{"compound": "monoclinic ZrO₂", "system": "N-N pair (N_{O}–N_{O}), charge +1, spin 1/2, on the O site with 3 Zr at a mean 2.09 Å and the O site with 3 Zr at a mean 2.09 Å, about C1 symmetry, nucleus: Zr with 6 O at 2.06 to 2.29 Å and 1 N at 2.21 Å, 2.21 Å from the atom with the most spin", "method": "DD-PBE0 on HSE06 geometries", "remark": "the isotropic part is numerically unsure by about 3 MHz; the isotropic part lacks core polarization", "⁹¹Zr isotropic hyperfine coupling constant [MHz]": 4.42}